{"formula": "rhombohedral Co₂Pd₃Ni₂", "sg": "R3m", "xc": "SevenNet-l3i5 (machine-learned potential)", "modulus of rigidity (Hill average) [GPa]": 64.89, "VRH Young's modulus [GPa]": 174.8, "second-order elastic constant C11 [GPa]": 302.7, "second-order elastic constant C12 [GPa]": 142.0, "second-order elastic constant C13 [GPa]": 127.2, "second-order elastic constant C33 [GPa]": 319.2}
{"formula": "Ba2Mg6In", "sg": "C2/m", "xc": "PET-OMat-S (machine-learned potential)", "modulus of rigidity (Hill average) [GPa]": 10.99, "VRH Young's modulus [GPa]": 28.86, "polycrystalline Poisson's ratio ν (Hill average)": 0.313, "polycrystalline P-wave velocity [km/s]": 3.527, "vt (polycrystal) [km/s]": 1.841, "ΘD (elastic) [K]": 196.4}
{"formula": "tetragonal IrGa₄Al", "sg": "I4/mcm", "xc": "PET-OMat-S (machine-learned potential)", "modulus of rigidity (Hill average) [GPa]": 43.21, "VRH Young's modulus [GPa]": 113.3, "second-order elastic constant C11 [GPa]": 176.5, "second-order elastic constant C12 [GPa]": 38.74, "second-order elastic constant C13 [GPa]": 63.93, "second-order elastic constant C33 [GPa]": 223.7}
{"formula": "monoclinic Sr₂AlGeP", "sg": "P2₁/m", "xc": "DFT-PBEsol", "modulus of rigidity (Hill average) [GPa]": 21.43, "VRH Young's modulus [GPa]": 53.43, "polycrystalline Poisson's ratio ν (Hill average)": 0.247, "polycrystalline P-wave velocity [km/s]": 4.171, "vt (polycrystal) [km/s]": 2.419, "ΘD (elastic) [K]": 264.0}
{"formula": "orthorhombic Ge₂Te₂S", "sg": "Cmc2₁", "xc": "MACE-MPA-0 (machine-learned potential)", "modulus of rigidity (Hill average) [GPa]": 10.77, "VRH Young's modulus [GPa]": 29.09, "polycrystalline Poisson's ratio ν (Hill average)": 0.351, "polycrystalline P-wave velocity [km/s]": 2.937, "vt (polycrystal) [km/s]": 1.409, "ΘD (elastic) [K]": 158.2}
{"formula": "orthorhombic Ag₂SiSe₃", "sg": "Cmc2₁", "xc": "SevenNet-l3i5 (machine-learned potential)", "modulus of rigidity (Hill average) [GPa]": 10.11, "VRH Young's modulus [GPa]": 28.09, "polycrystalline Poisson's ratio ν (Hill average)": 0.389, "polycrystalline P-wave velocity [km/s]": 3.260, "vt (polycrystal) [km/s]": 1.391, "ΘD (elastic) [K]": 159.1}
{"formula": "monoclinic ordered Cd₀.₄Zn₀.₆Se₀.₃S₀.₁Te₀.₆", "sg": "Cm", "xc": "PET-MAD-S 1.6+D3(BJ) (machine-learned potential)", "modulus of rigidity (Hill average) [GPa]": 19.68, "VRH Young's modulus [GPa]": 52.08, "highest Gamma-point phonon wavenumber of the calculated cell [1/cm]": 274.5, "ΔE_mix vs. R3m Cd₂Zn₃S₂Te₃ and R3m Cd₂Zn₃Se₂Te₃ [meV/atom]": 5.705, "polycrystalline Poisson's ratio ν (Hill average)": 0.324, "polycrystalline P-wave velocity [km/s]": 3.666}
{"formula": "tetragonal MgCu₂TiS₄", "sg": "I-4", "xc": "AM05", "modulus of rigidity (Hill average) [GPa]": 17.00, "VRH Young's modulus [GPa]": 47.53, "second-order elastic constant C11 [GPa]": 94.89, "second-order elastic constant C12 [GPa]": 66.36, "second-order elastic constant C13 [GPa]": 70.60, "second-order elastic constant C33 [GPa]": 96.81}
{"formula": "PdNiSn4", "sg": "P4/mmm", "xc": "MACE-MPA-0 (machine-learned potential)", "modulus of rigidity (Hill average) [GPa]": 21.45, "VRH Young's modulus [GPa]": 58.82, "second-order elastic constant C11 [GPa]": 102.7, "second-order elastic constant C12 [GPa]": 74.84, "second-order elastic constant C13 [GPa]": 51.04, "second-order elastic constant C33 [GPa]": 126.7}
{"formula": "monoclinic Fe₂Pd₆Ag", "sg": "C2/m", "xc": "EAM (force field)", "modulus of rigidity (Hill average) [GPa]": 47.47, "VRH Young's modulus [GPa]": 130.9, "polycrystalline Poisson's ratio ν (Hill average)": 0.379, "polycrystalline P-wave velocity [km/s]": 4.679, "vt (polycrystal) [km/s]": 2.069, "ΘD (elastic) [K]": 286.6}
{"formula": "orthorhombic Zr₂TiRh₃", "sg": "Immm", "xc": "PET-OMat-S (machine-learned potential)", "modulus of rigidity (Hill average) [GPa]": 43.22, "VRH Young's modulus [GPa]": 119.2, "polycrystalline Poisson's ratio ν (Hill average)": 0.380, "polycrystalline P-wave velocity [km/s]": 5.080, "vt (polycrystal) [km/s]": 2.238, "ΘD (elastic) [K]": 290.9}
{"formula": "cubic ordered Ba₀.₇₅Sr₀.₂₅Po", "sg": "Pm-3m", "xc": "PET-MAD-S 1.6 (machine-learned potential)", "modulus of rigidity (Hill average) [GPa]": 16.70, "VRH Young's modulus [GPa]": 42.37, "highest Gamma-point phonon wavenumber of the calculated cell [1/cm]": 99.52, "ΔE_mix vs. Fm-3m BaPo and Fm-3m SrPo [meV/atom]": 18.38, "polycrystalline Poisson's ratio ν (Hill average)": 0.269, "polycrystalline P-wave velocity [km/s]": 2.905}
{"formula": "cubic Ra₂LuSbO₆", "sg": "Fm-3m", "xc": "DFT-PBEsol", "modulus of rigidity (Hill average) [GPa]": 89.02, "VRH Young's modulus [GPa]": 221.1, "second-order elastic constant C11 [GPa]": 269.8, "second-order elastic constant C12 [GPa]": 79.06}
{"formula": "trigonal Ti₁₂Al₆CN₅", "sg": "P-31m", "xc": "PET-OMat-S (machine-learned potential)", "modulus of rigidity (Hill average) [GPa]": 106.9, "VRH Young's modulus [GPa]": 256.0, "highest Gamma-point phonon wavenumber of the calculated cell [1/cm]": 669.8, "ΔE_mix vs. P63/mmc Ti₂AlN and P63/mmc Ti₂AlC [meV/atom]": -4.126, "polycrystalline Poisson's ratio ν (Hill average)": 0.197, "polycrystalline P-wave velocity [km/s]": 8.188}
{"formula": "tetragonal ReIr₄", "sg": "I4/m", "xc": "MACE-MPA-0 (machine-learned potential)", "modulus of rigidity (Hill average) [GPa]": 235.0, "VRH Young's modulus [GPa]": 589.7, "second-order elastic constant C11 [GPa]": 687.4, "second-order elastic constant C12 [GPa]": 241.8, "second-order elastic constant C13 [GPa]": 272.1, "second-order elastic constant C33 [GPa]": 655.0}
{"formula": "tetragonal NiCu₈", "sg": "I4/mmm", "xc": "PET-OMat-S (machine-learned potential)", "modulus of rigidity (Hill average) [GPa]": 54.37, "VRH Young's modulus [GPa]": 145.6, "second-order elastic constant C11 [GPa]": 243.9, "second-order elastic constant C12 [GPa]": 77.05, "second-order elastic constant C13 [GPa]": 131.5, "second-order elastic constant C33 [GPa]": 188.8}
{"formula": "orthorhombic Sc₄CTeS", "sg": "Imma", "xc": "MACE-MPA-0 (machine-learned potential)", "modulus of rigidity (Hill average) [GPa]": 28.45, "VRH Young's modulus [GPa]": 70.91, "highest Gamma-point phonon wavenumber of the calculated cell [1/cm]": 479.0, "polycrystalline Poisson's ratio ν (Hill average)": 0.246, "polycrystalline P-wave velocity [km/s]": 4.778, "vt (polycrystal) [km/s]": 2.773}
{"formula": "monoclinic Cd₆Te₅Se", "sg": "Cm", "xc": "PET-OMat-S (machine-learned potential)", "modulus of rigidity (Hill average) [GPa]": 13.16, "VRH Young's modulus [GPa]": 35.17, "highest Gamma-point phonon wavenumber of the calculated cell [1/cm]": 162.1, "polycrystalline Poisson's ratio ν (Hill average)": 0.336, "polycrystalline P-wave velocity [km/s]": 3.123, "vt (polycrystal) [km/s]": 1.552}
{"formula": "CoSbP", "sg": "P21/c", "xc": "PET-OMat-S+D3(BJ) (machine-learned potential)", "modulus of rigidity (Hill average) [GPa]": 82.08, "VRH Young's modulus [GPa]": 205.8, "highest Gamma-point phonon wavenumber of the calculated cell [1/cm]": 439.4, "polycrystalline Poisson's ratio ν (Hill average)": 0.254, "polycrystalline P-wave velocity [km/s]": 5.814, "vt (polycrystal) [km/s]": 3.340}
{"formula": "trigonal Hf₆CN₂", "sg": "P-31m", "xc": "PET-OMAD-S (machine-learned potential)", "modulus of rigidity (Hill average) [GPa]": 81.63, "VRH Young's modulus [GPa]": 208.2, "second-order elastic constant C11 [GPa]": 301.9, "second-order elastic constant C12 [GPa]": 77.22, "second-order elastic constant C13 [GPa]": 82.40, "second-order elastic constant C33 [GPa]": 300.6}
{"formula": "cubic V₄CoRu₃", "sg": "Im-3m", "xc": "PET-OMat-S (machine-learned potential)", "modulus of rigidity (Hill average) [GPa]": 72.94, "VRH Young's modulus [GPa]": 196.8, "highest Gamma-point phonon wavenumber of the calculated cell [1/cm]": 265.9, "ΔE_mix vs. Pm-3m VRu and Pm-3m VCo [meV/atom]": 3.315, "polycrystalline Poisson's ratio ν (Hill average)": 0.349, "polycrystalline P-wave velocity [km/s]": 5.962}
{"formula": "orthorhombic Pd₂In₃Pb", "sg": "Fmm2", "xc": "MACE-MPA-0 (machine-learned potential)", "modulus of rigidity (Hill average) [GPa]": 21.63, "VRH Young's modulus [GPa]": 58.43, "highest Gamma-point phonon wavenumber of the calculated cell [1/cm]": 163.4, "ΔE_mix vs. I4/mcm PdIn₂ and I4/mcm PdPb₂ [meV/atom]": 10.47, "polycrystalline Poisson's ratio ν (Hill average)": 0.351, "polycrystalline P-wave velocity [km/s]": 3.117}
{"formula": "monoclinic Hf₂PtSe₄S₂", "sg": "Cm", "xc": "PET-OMat-S+D3(BJ) (machine-learned potential)", "modulus of rigidity (Hill average) [GPa]": 23.35, "VRH Young's modulus [GPa]": 58.69, "highest Gamma-point phonon wavenumber of the calculated cell [1/cm]": 312.6, "polycrystalline Poisson's ratio ν (Hill average)": 0.257}
{"formula": "tetragonal FeNiZn₂", "sg": "P4/mmm", "xc": "PET-OMat-S (machine-learned potential)", "modulus of rigidity (Hill average) [GPa]": 61.22, "VRH Young's modulus [GPa]": 159.3, "second-order elastic constant C11 [GPa]": 237.8, "second-order elastic constant C12 [GPa]": 51.73, "second-order elastic constant C13 [GPa]": 113.0, "second-order elastic constant C33 [GPa]": 168.5}